[rev-vdW-DF2] trigonal ZrTi₃Se₆Te₂ [P3m1]: density of states N(E) averaged over approximately E_F ± 0.4 eV = 0.413 states/eV per atom
[GGA-PBEsol] orthorhombic Y₂ScZn₆Al₆ [Fmmm], -1.2% uniaxial strain along [001]: density of states N(E) averaged over approximately E_F ± 0.4 eV = 0.282 states/eV per atom, ΔE vs. the undeformed cell = 1.243 meV atom⁻¹, applied uniaxial stress (σ > 0 for tension) = -1.915 GPa
[GGA-PBEsol] orthorhombic TaNb₃W₂Mo₆ [Immm], at 3 GPa: density of states N(E) averaged over approximately E_F ± 0.4 eV = 0.503 states/eV per atom
[OFR2] tetragonal La₄BiS₇ [P4̄m2], at 1 GPa: density of states N(E) averaged over approximately E_F ± 0.4 eV = 0.218 states/eV per atom
[GGA-PBEsol] orthorhombic Cu₃AsSeS₃ [Amm2]: density of states N(E) averaged over approximately E_F ± 0.4 eV = 0.327 states/eV per atom, total energy with respect to the Cm-ordered phase = 1.039 meV atom⁻¹
[vdW-DF] TiCo6Ge6 [P6/mmm], -0.75% uniaxial strain along [0001]: density of states N(E) averaged over approximately E_F ± 0.4 eV = 0.911 states/eV per atom, ΔE vs. the undeformed cell = 0.467 meV atom⁻¹, applied uniaxial stress (σ > 0 for tension) = -1.813 GPa
[SCAN] tetragonal TaNbAu₈Ag₂ [P4/mmm], +1.5% uniaxial strain along [001]: density of states N(E) averaged over approximately E_F ± 0.4 eV = 0.429 states/eV per atom
[GGA-PBEsol] tetragonal Hf₈NiCo₃ [P4/mmm], +2.25% biaxial strain in the (001) plane, other dimensions held: density of states N(E) averaged over approximately E_F ± 0.4 eV = 1.065 states/eV per atom, spin polarization P close to the Fermi level = -9.69 %, maximum local spin moment = 0.634 μB, ΔE vs. the undeformed cell = 17.27 meV atom⁻¹, ⟨σ_∥⟩ (tension positive) = 7.009 GPa
[LDA] hexagonal IrCu₁₁ [P6̄2m], +1.5% biaxial strain in the (11-20) plane: density of states N(E) averaged over approximately E_F ± 0.4 eV = 0.424 states/eV per atom
[r²SCAN] W3Si5C8 [P3m1]: density of states N(E) averaged over approximately E_F ± 0.4 eV = 0.300 states/eV per atom
[AM05] tetragonal Sc₂CrCu₉ [P4/mmm], on the lattice of Sc2CrNi9: density of states N(E) averaged over approximately E_F ± 0.4 eV = 0.662 states/eV per atom, spin polarization P close to the Fermi level = -3.22 %, maximum local spin moment = 3.249 μB
[HSE06+D3(BJ)] Hf4Ni4BiSb3 [Pmm2]: density of states N(E) averaged over approximately E_F ± 0.4 eV = 0.442 states/eV per atom
[HSE06+D3(BJ)] C10H8Cl2AgI2N2 [P-1] (remark: doubtful: a missing or small moment may come from starting with too little spin, or none): density of states N(E) averaged over approximately E_F ± 0.4 eV = 0.102 states/eV per atom
[GAM] HfTa3Nb3C7 [R3m], at 7.5 GPa: density of states N(E) averaged over approximately E_F ± 0.4 eV = 0.312 states/eV per atom
[BEEF-vdW] cubic PtSbS [P2₁3]: density of states N(E) averaged over approximately E_F ± 0.4 eV = 0.434 states/eV per atom
[r²SCAN] orthorhombic Ti₅Ni₆Al [Immm], on the lattice of Ti5Ru6Al: density of states N(E) averaged over approximately E_F ± 0.4 eV = 0.926 states/eV per atom, Voigt–Reuss–Hill shear modulus = 39.51 GPa, Hill Young's modulus E_H = 106.4 GPa, isotropic Poisson ratio (VRH) = 0.346, polycrystalline longitudinal sound velocity = 5.281 km s⁻¹, S-wave velocity of the polycrystalline material = 2.562 km s⁻¹